First-principles data

[PET-OMAD-S (machine-learned potential)] Ga2AlN3 (R3), Ge substituting for Ga (site 2 of 2), 1 in 16: ΔE_sub = 0.7 eV
[PBEsol] Ag5O6I (R-3c), Hg substituting for Ag (9-fold site), 1 in 10: ΔE_sub = -0.1 eV
[r2SCAN+D3(BJ)] trigonal Mo2Se3Te (P3m1, trigonal), nitrogen incorporated on the selenium sublattice (site 3 of 3), biaxial ε∥ = -1.5% on (0001), doping level 1/12 (remark: doubtful: it includes the strain energy of another functional's geometry): ΔE_sub = 1.2 eV
[PBE] monoclinic InGa2BAs4 (Pm, monoclinic), tin incorporated on the gallium sublattice (site 1 of 2), site fraction 1/8 (remark: doubtful: it includes the strain energy of another functional's geometry): ΔE_sub = 0.9 eV
[PBEsol] rock-salt titanium mononitride (Fm-3m, cubic), tin incorporated on the titanium sublattice, site fraction 1/16 (remark: doubtful: it includes the strain energy of another functional's geometry): ΔE_sub = 6.6 eV
[MACE-MPA-0+D3(BJ) (machine-learned potential)] cubic ZnN2O6 (Pa-3, cubic), gold incorporated on the zinc sublattice, site fraction 1/4: ΔE_sub = 3.5 eV
[LDA] tetragonal ZnNaAs (P4/nmm, tetragonal), copper incorporated on the zinc sublattice, site fraction 1/8 (remark: doubtful: it includes the strain energy of another functional's geometry): ΔE_sub = 0.3 eV
[SevenNet-0 (machine-learned potential)] rhombohedral Zn2CdS3 (R3, rhombohedral), lithium incorporated on the zinc sublattice (site 2 of 2), site fraction 1/8: ΔE_sub = -0.2 eV
[r2SCAN+D3(BJ)] β-BiI (C2/m), Si substituting for Bi (3-fold site), 1 in 12: ΔE_sub = 1.6 eV
[LDA] TiSnS4 (P3m1), Ga substituting for Sn, 1 in 4 (remark: doubtful: it includes the strain energy of another functional's geometry): ΔE_sub = 0.1 eV
[PBE] MgCu2Sn (P63/mmc), Pb substituting for Sn, 1 in 6: ΔE_sub = 0.6 eV
[PET-OMat-S (machine-learned potential)] ThCr2Si2-type Pd2BaAs2, yttrium incorporated on the barium sublattice, site fraction 1/5: ΔE_sub = -0.3 eV
[LDA] hexagonal NbBaO3 (P6_3/mmc, hexagonal), lanthanum incorporated on the barium sublattice (site 1 of 2), site fraction 1/6: ΔE_sub = 0.2 eV
[r2SCAN] monoclinic TiZr2HfSi4 (Pm, monoclinic), scandium incorporated on the zirconium sublattice (site 1 of 2), site fraction 1/8: ΔE_sub = 0.3 eV
[r2SCAN] TiMoAl6 (C2/m), Sn substituting for Al (next to 8 Al, 3 Mo and 1 Ti), 1 in 18: ΔE_sub = 1.3 eV
[PBE] B2 ruthenium monoaluminide, arsenic incorporated on the aluminum sublattice, site fraction 1/16 (remark: doubtful: it includes the strain energy of another functional's geometry): ΔE_sub = 0.5 eV